vacuum-separated ZrO₂ (101) slab containing 8 cation planes and constructed from the non-centrosymmetric orthorhombic structure (space group Pca2_1), bulk P along [001], H₂O surface density of 3 per 37 Å² on each of the two faces; r2SCAN+rVV10 (remark: not checked against measurements; it may have no barrier to the lower form; only metastable); ⟨dM–O⟩ for μ_3-O at the negative polar surface: 2.11 Å; average Bader charge of O bonded to 3 cations at the negative polar face: -1.32 e; mean metal–OH distance for OH bonded to 1 metal atom at the negative polar face: 2.07 Å; mean Bader charge of OH ligands bound to 1 cation on the face at the negative end of the polarization: -0.67 e; mean bond length ⟨d⟩ between OH and its 2 cation neighbours on the face with negative bound charge: 2.17 Å; avg. Bader partial charge of OH (bound to 2 cations, negative polar surface): -0.69 e